First-principles data

According to harmonic transition-state theory on RPBE//rev-vdW-DF2, the reaction acac* + HI* → Hacac* + I* on Ru(0001) (Hacac: acetylacetone (enol), acac: acetylacetonate) has a log10 of the reverse rate constant in s⁻¹ at 300 °C, per site at unit coverages of -2.6. According to harmonic transition-state theory on r2SCAN+rVV10//rev-vdW-DF2, the dissociation of adsorbed SiI₂(CH₃)₂ into adsorbed SiI(CH₃)₂ and I on Cu(111) (remark: the same calculation in rev-vdW-DF2 missed its lab check on barriers; an adsorbate has partly split) has a log10 of the reverse rate constant in s⁻¹ at 300 °C, per site at unit coverages of -5.9. At the harmonic transition-state theory on r2SCAN+rVV10//rev-vdW-DF2 level, H–I bond scission in adsorbed HI to give adatoms on oxygen-precovered Mo(110) (10.7 O atoms/nm²) (supercell area of 1.12 nm²) (remark: the same calculation in rev-vdW-DF2 missed its lab check on clean surfaces' barriers; the layer rearranges into a lower form than its reference; the layer has a lower arrangement that the search missed; the saddle is mainly another motion than the bond's breaking) shows a log10 of the reverse rate constant in s⁻¹ at 300 °C, per site at unit coverages of -5.3. At the harmonic transition-state theory on RPBE//rev-vdW-DF2 level, AlH₂(N(CH₃)₃)* → AlH(N(CH₃)₃)* + H* on Ir(111) (remark: a bond is so stretched that an adsorbate may be little more than its pieces) shows a log10 of the reverse rate constant in s⁻¹ at 300 °C, per site at unit coverages of 11.9. At the harmonic transition-state theory on optB88-vdW//rev-vdW-DF2 level, the reaction TaH(Cp)* → TaH* + (Cp)* on Si-terminated TaSi2(10-12) (remark: the same calculation in rev-vdW-DF2 missed its lab check on barriers; the surface itself rearranges) shows a log10 of the reverse rate constant in s⁻¹ at 300 °C, per site at unit coverages of 8.5. According to harmonic transition-state theory on rev-vdW-DF2, the decomposition of surface-bound Al(CH₃O)I to surface-bound AlI and CH₃O on aluminum-terminated Al₃Ta(110) (remark: this method missed its lab check on barriers; the surface itself rearranges; the saddle has no imaginary mode on a rigid slab) has a log10 of the reverse rate constant in s⁻¹ at 300 °C, per site at unit coverages of 11.8. At the harmonic transition-state theory on RPBE//rev-vdW-DF2 level, Al(CH₃)₂Cl₂* dissociation to Al(CH₃)₂Cl* + Cl* on the CoAl(110) surface exposing both Al and Co shows a log10 of the reverse rate constant in s⁻¹ at 300 °C, per site at unit coverages of 11.0. At the harmonic transition-state theory on optB88-vdW//rev-vdW-DF2 level, the reaction Al(acac)(CH3)2* → Al(CH3)2* + acac* on Rh(111) (acac: acetylacetonate) (remark: the same calculation in rev-vdW-DF2 missed its lab check on barriers) shows a log10 of the reverse rate constant in s⁻¹ at 300 °C, per site at unit coverages of 11.2 and a log10 of the fraction of gas-phase collisions with the surface that lead to reaction at 300 °C of 0.0.